* Ba3RuO6 [No. 12]: HSE06 hole effective mass along the heaviest direction 14 mₑ, valence band DOS mass 7.0 mₑ, valence band effective density of states Nv at 300 K 4.6e+20 cm⁻³
* La4MgZn5 [P4/mmm]: r2SCAN volume per atom 24.8 Å3/atom
* Sc3Pd7Si4 [C2/m]: r2SCAN formation energy from the elements -0.90 eV per atom
* La6Ge2BiTe3 [No. 12]: r2SCAN+rVV10 volume per atom 33.4 Å3/atom